Computed values

## Al (space group #225), pair of substitutional molybdenum (replacing aluminum) and interstitial hydrogen atoms, 108-site supercell
RPBE on rescaled r2SCAN geometries results
remark: not checked against measurements; only an order of magnitude, with no vibrational entropy
log10 of the equilibrium pairing constant (the pairs' concentration over the product of the lone atoms', all per host atom, in dilute solution at 100 °C): 3.3

## 0.25 ML O(fcc)/Ir(111)-(2×2), N atom (bonded to 2 C and Si) of intact adsorbed SiH3(NEt2), coverage 0.98 per nm²
r2SCAN+rVV10 results
remark: at best metastable, as a reacted form is lower
shortest bond length N-C: 1.39 Å
longest bond length N-C: 1.47 Å
bond length N-Si: 1.75 Å
height above the adsorbate-free surface's top heavy atom: 2.5 Å

## reaction Rh(hfac)(CO)2* → Rh(CF3C(O)CC(CF3)O)(CO)2* + H* on Rh(100), hfac: hexafluoroacetylacetonate
optB88-vdW//rev-vdW-DF2 results
remark: the same calculation in rev-vdW-DF2 missed its lab check
activation barrier from the adsorbed reactant: 1.23 eV
energy of the transition state relative to the gas-phase reactant: -3.01 eV

## elementary step *Hf(NH2)Br4 → *Hf(HBr)(NH)Br3 on the Hf/N-terminated (100) surface of HfN
RPBE//rev-vdW-DF2 results
activation barrier from the adsorbed reactant: 1.74 eV

## monoclinic HfO2 (space group P21/c), vacancy of Hf next to interstitial H, net spin 1 μB at charge 0 and 0 μB at charge -1
HSE06 results
remark: such values missed their lab check
relaxation energy (charge 0, from the geometry of charge -1): 1.44 eV
Huang Rhys factor (charge 0, from the geometry of charge -1): 42
effective phonon energy (charge 0, along the 0/-1 configuration coordinate): 30 meV
relaxation energy (charge -1, from the geometry of charge 0): 1.58 eV
Huang Rhys factor (charge -1, from the geometry of charge 0): 46
effective phonon energy (charge -1, along the 0/-1 configuration coordinate): 31 meV

## Si(100)-(2×1), with one H on each dimer atom, etch step (*Si)2(*SiH)Si• + XeF2(g) → (*Si)2(*SiH)SiF + XeF(g) (the dangling bond taking F from XeF2), 1.18 nm² cell
HSE06-D3(BJ)//r2SCAN+rVV10 results
remark: its k-points omit Γ, so the gap may be too wide
calculated gap of the thin slab with its surface states (before the step): 1.47 eV
highest occupied level of the slab (before the step, relative to vacuum): -5.29 eV
lowest unoccupied level of the slab (before the step, relative to vacuum): -3.82 eV

## glassy In2O3, reaction In-O + H2 → In-H + H-O of one molecule with one In-O bond, at one 2.11 Å bond picked as typical, with the attacked In bonded to 5 O, and the leaving O to 4 In at angles of 99°, 117° and 126° to the bond
r2SCAN+rVV10 results
remark: this method missed its lab check on reaction energies; a learned potential made the glass; other bonds change too; the search is unsure in glasses with a metal; reducing the cations instead may be far more favourable
reaction energy (from the free gas and the empty glass, negative if favourable): 1.42 eV

## C (space group #227), complex formed by a substitutional B atom and a substitutional Mg atom, charge -1, C3v symmetry, local vibrational mode: the only one, 2-fold degenerate
RPBE at r2SCAN's lattice results
harmonic wavenumber: 1395 cm-1